| Crystal | Theory | Remark | Energy of formation [eV per atom] | lab value |
|---|---|---|---|---|
| monoclinic Ga$_{2}$O$_{3}$ | r²SCAN+D3(BJ) | doubtful: it includes the strain energy of another functional's geometry | -2.12 | formation enthalpy -1089.1 kJ/mol, or -2.2576 eV/atom (β, monoclinic) |